{"compound": "a-GeSe", "system": "reaction Ge-Ge + H2S → Ge-SH + H-Ge of one molecule with one Ge-Ge bond, at one 2.59 Å bond picked for a low transition state, with the attacked Ge bonded to 3 Se and 1 Ge, and the leaving Ge to 2 Se and 2 Ge at angles of 95°, 100° and 168° to the bond", "method": "r2SCAN+rVV10", "remark": "barely checked against measurements; a learned potential made the glass; other bonds change too; probably about 0.2 eV too low, to judge by coupled cluster on molecules; a higher saddle may lie on the way", "transition state energy E_TS (referenced to the free gas and pristine glass) [eV]": 1.13, "E_a (from the molecule's lowest state next to the bond) [eV]": 1.04}
{"compound": "amorphous La2Si2O7", "system": "reaction La-O + CH3OH → La-OCH3 + H-O of one molecule with one La-O bond, at one 2.74 Å bond picked as typical, with the attacked La bonded to 7 O, and the leaving O to 4 La at angles of 94°, 105° and 133° to the bond", "method": "rev-vdW-DF2 on r2SCAN+rVV10 geometries", "remark": "barely checked against measurements; a learned potential made the glass; other bonds change too; probably about 0.2 eV too low, to judge by coupled cluster on molecules; the search is unsure in glasses with a metal", "transition state energy E_TS (referenced to the free gas and pristine glass) [eV]": 1.83, "E_a (from the molecule's lowest state next to the bond) [eV]": 0.22}
{"compound": "amorphous Si4O5N2", "system": "reaction Si-O + HCl → Si-Cl + H-O of one molecule with one Si-O bond, at one 1.62 Å bond picked as typical, with the attacked Si bonded to 3 O and 1 N, and the leaving O to 2 Si at an angle of 124° to the bond", "method": "PBE0-D3(BJ) on r2SCAN+rVV10 geometries", "remark": "barely checked against measurements; a learned potential made the glass; probably about 0.2 eV too low, to judge by coupled cluster on molecules; the attacked bond doesn't fully break", "transition state energy E_TS (referenced to the free gas and pristine glass) [eV]": 1.69, "E_a (from the molecule's lowest state next to the bond) [eV]": 1.80}
{"compound": "amorphous SiOCN with 11% H (modelled as Si40O40N18C10H14)", "system": "reaction Si-C + HCl → Si-Cl + H-C of one molecule with one Si-C bond, lowest found in a search over such bonds", "method": "r2SCAN on r2SCAN+rVV10 geometries", "remark": "barely checked against measurements; the glass is a bond-switching model; probably about 0.2 eV too low, to judge by coupled cluster on molecules; includes a lasting rearrangement of the glass; a higher saddle may lie on the way", "transition state energy E_TS (referenced to the free gas and pristine glass) [eV]": 0.98}
{"compound": "α-cristobalite SiO2(101) surface with 4.9 NH2 groups per nm²", "system": "etch step (*O)3Si(NH2) + HCl(g) → (*O)2SiCl(NH2) + *OH (HCl breaking the Si-O back bond), 1.63 nm² cell", "method": "HSE06-D3(BJ)//r2SCAN+rVV10 with a CCSD(T) cluster correction", "remark": "r2SCAN+rVV10 missed its lab check on barriers; a higher saddle may lie on the way; the surface is metastable, as it has a lower form", "transition-state energy relative to the separated reactants [eV]": 1.25, "E_a,rev [eV]": 0.37}
{"compound": "amorphous SrTiO3", "system": "reaction Ti-O + H2 → Ti-H + H-O of one molecule with one Ti-O bond, at one 1.98 Å bond picked for a low transition state, with the attacked Ti bonded to 5 O, and the leaving O to 3 Ti and 1 Sr at angles of 96°, 107° and 156° to the bond", "method": "r2SCAN on r2SCAN+rVV10 geometries", "remark": "barely checked against measurements; a learned potential made the glass; other bonds change too; probably about 0.2 eV too low, to judge by coupled cluster on molecules; the search is unsure in glasses with a metal; reducing the cations instead may be far more favourable; the attacked bond doesn't fully break", "transition state energy E_TS (referenced to the free gas and pristine glass) [eV]": 0.85}
{"compound": "hydrogenated amorphous silicon-carbon alloy (a-SiC:H) with 42 at.% H (model composition Si40C44H60)", "system": "reaction Si-C + H2S → Si-SH + H-C of one molecule with one Si-C bond, at one 1.86 Å bond picked as typical, with the attacked Si bonded to 1 H and 3 C, and the leaving C to 4 Si at angles of 95°, 104° and 109° to the bond", "method": "PBE0-D3(BJ) on r2SCAN+rVV10 geometries", "remark": "barely checked against measurements; the glass is a bond-switching model; probably about 0.2 eV too low, to judge by coupled cluster on molecules", "transition state energy E_TS (referenced to the free gas and pristine glass) [eV]": 3.11, "E_a (from the molecule's lowest state next to the bond) [eV]": 2.84}
{"compound": "a-Y2Si2O7", "system": "reaction Si-O + NH3 → Si-NH2 + H-O of one molecule with one Si-O bond, at one 1.61 Å bond picked for a low transition state, with the attacked Si bonded to 4 O, and the leaving O to 1 Si and 2 Y at angles of 88° and 141° to the bond", "method": "PBE0-D3(BJ) on r2SCAN+rVV10 geometries", "remark": "barely checked against measurements; a learned potential made the glass; other bonds change too; probably about 0.2 eV too low, to judge by coupled cluster on molecules; the search is unsure in glasses with a metal; the highest of 2 saddles; the attacked bond doesn't fully break", "transition state energy E_TS (referenced to the free gas and pristine glass) [eV]": 0.35}